First-principles data

## Pt2PdNi6(100) slab (No. 136), 3.8 Å thick
PBEsol+SOC results
magnetic moment per atom: 0.65 Bohr magnetons per atom

## Na2NiCrF7 (No. 74)
DFT-HSE06 results
magnetic moment per atom: 0.45 Bohr magnetons per atom

## Mn3Co4Ga(100) slab (No. 139), 4.0 Å thick
DFT-r2SCAN results
magnetic moment per atom: 2.38 Bohr magnetons per atom

## RbNiBr3(10-10) slab (No. 194), 12.5 Å thick
HISS results
remark: not the ground state
magnetic moment per atom: 0.40 Bohr magnetons per atom

## Mn2VCo6Ge3 (Immm)
DFT-PBEsol results
magnetic moment per atom: 1.08 Bohr magnetons per atom

## Fe3Ir8(100) slab (No. 12), 4.1 Å thick
DFT-PBEsol results
magnetic moment per atom: 0.74 Bohr magnetons per atom

## TmAu2 (I4/mmm), (001) surface, 4.5 Å film
DFT-PBEsol results
magnetic moment per atom: 0.44 Bohr magnetons per atom

## FeGaAl(110) slab (No. 107), 10.7 Å thick
DFT-r2SCAN results
magnetic moment per atom: 0.59 Bohr magnetons per atom

## Mn4FePt3 (No. 47)
DFT-PBEsol results
magnetic moment per atom: 2.08 Bohr magnetons per atom

## NdAlH6(11-20) slab (No. 166), 6.3 Å thick
DFT-HSE06 results
magnetic moment per atom: 0.38 Bohr magnetons per atom

## PrSn2 (Cmmm)
DFT-HSE06 results
magnetic moment per atom: 0.70 Bohr magnetons per atom

## MnFe2Ni3(010) slab (No. 38), 5.2 Å thick
DFT-PBEsol results
magnetic moment per atom: 1.89 Bohr magnetons per atom

## TbTlSe2 (No. 166)
v2-sregTM results
magnetic moment per atom: 1.49 Bohr magnetons per atom

## KCoCl3(10-10) slab (No. 194), 11.8 Å thick
DFT-HSE06 results
magnetic moment per atom: 0.60 Bohr magnetons per atom

## CoPd5Cu6Sn4 (Fmmm)
DFT-r2SCAN results
magnetic moment per atom: 0.11 Bohr magnetons per atom

## CeCuOS(100) slab (No. 129), 5.8 Å thick
DFT-r2SCAN results
magnetic moment per atom: 0.25 Bohr magnetons per atom